| Crystal | Symmetry | Theory | Remark | E_f [eV atom⁻¹] |
|---|---|---|---|---|
| In2HfBr5I | No. 107 | r2SCAN+rVV10 | - | -1.4 |
| SnGeSi2O8 | No. 6 | HSE06 | doubtful: it includes the strain energy of another functional's geometry | -2.2 |
| Pb2Zn5S5Se2 | No. 160 | AM05 | doubtful: it includes the strain energy of another functional's geometry | -0.5 |
| TiAu2Zn | No. 123 | SevenNet-l3i5 (machine-learned potential) | - | -0.4 |
| Al2B4PAs5 | No. 8 | r2SCAN | - | -0.1 |
| ScGaAl2N4 | No. 12 | RPA@r2SCAN | - | -1.2 |
| TiSnO4 | No. 119 | HSE06 | doubtful: it includes the strain energy of another functional's geometry | -2.4 |
| PtNi3Cu3Al | No. 160 | LDA | doubtful: it includes the strain energy of another functional's geometry | -0.2 |
| ScPtCuSn | No. 216 | PBEsol | - | -0.7 |
| Pb2NbSnO6 | No. 123 | r2SCAN+rVV10 | doubtful: it includes the strain energy of another functional's geometry | -1.9 |
| Y4Au3Sb | I4/mmm | HSE06 | - | -0.9 |
| Sc2InO | No. 166 | r2SCAN | - | -1.8 |
| BeCdSiO4 | No. 82 | TM | - | -2.4 |
| NiCuPTe2 | No. 36 | PBEsol | - | -0.1 |
| cubic perovskite KYbF3 | No. 221 | SevenNet-l3i5 (machine-learned potential) | - | -3.7 |
| monoclinic cobalt monogermanide | - | RPA@r2SCAN | doubtful: it includes the strain energy of another functional's geometry | -0.1 |
| Ba4Ge3O10 | No. 139 | r2SCAN | - | -2.5 |
| Co6IrPt | P4/mmm | r2SCAN | - | 0.0 |
| Cd4MgS3Te2 | No. 8 | MACE-MPA-0 (machine-learned potential) | - | -0.7 |
| SrBiPO6 | No. 149 | SevenNet-0 (machine-learned potential) | - | -1.8 |
| Sn3ZrSSe7 | No. 8 | rev-vdW-DF2 | - | -0.6 |
| Ag2TiS2Te | Cmc21 | MACE-MPA-0 (machine-learned potential) | - | -0.5 |
| Au4CuGa | Cmmm | r2SCAN | - | -0.1 |
| digallium pentatelluride | No. 36 | r2SCAN+rVV10 | - | -0.3 |